First-principles data

The (11-20) facet of Li2InAl in R-3m, no. 166 was studied in DFT (r2SCAN), where its surface energy γ equals 0.6 J/m².
The (105) facet of Li6Mg2CdSi3Te12 in I-4, no. 82 was studied in DFT (r2SCAN) (remark: may be polar), where its surface energy γ equals 0.4 J/m².
The (0001) surface of Sr2Ni2Cu in P-3m1 (no spin) was studied in DFT (r2SCAN), where its surface energy γ equals 0.3 J/m².
The (013) facet of Sn4GePI in Fdd2, no. 43 was studied in DFT (r2SCAN) (remark: may be polar), where its surface energy γ equals 0.4 J/m².
Within DFT (r2SCAN), the (111) facet of PdPt7S8 in P-4, no. 81 (remark: may be polar) is found to have a surface energy γ of 1.2 J/m².
The (411) facet of CdP2 in I4122, no. 98 was studied in DFT (r2SCAN), where its surface energy γ equals 0.7 J/m².
Within DFT (r2SCAN), the (112) surface of TlBa3Cu8Te2Se6 in P4/mmm is found to have a surface energy γ of 0.3 J/m².
The (110) facet of Sn3SbAs2 in I4/mmm, no. 139 was studied in r²SCAN+rVV10, where its surface energy γ equals 0.5 J/m².
The (01-12) facet of PrNdW2N6 in R3, no. 146 was studied in DFT (r2SCAN) (remark: may be polar), where its surface energy γ equals 1.8 J/m².
The (111) facet of Zn3WN4 in P-43m, no. 215 was studied in DFT (r2SCAN) (remark: may be polar), where its surface energy γ equals 1.5 J/m².
Within DFT (r2SCAN), the (110) surface of Nd2BiO in P4/nmm is found to have a surface energy γ of 0.8 J/m².
Within r²SCAN+rVV10, the (10-12) surface of cinnabar-type HgSe in P3221 is found to have a surface energy γ of 0.4 J/m².
The (110) facet of Ba2HgTaO6 in Fm-3m, no. 225 was studied in r²SCAN+rVV10, where its surface energy γ equals 1.0 J/m².
Within DFT (r2SCAN), the (11-20) facet of MgBeMn2Al4Mo3O16 in P3m1, no. 156 is found to have a surface energy γ of 1.6 J/m².
The (10-10) facet of 2H delafossite CuInO2 was studied in r²SCAN+U, where its surface energy γ equals 0.9 J/m².
The (100) surface of HfTaPt4 in Amm2 was studied in DFT (r2SCAN), where its surface energy γ equals 1.8 J/m².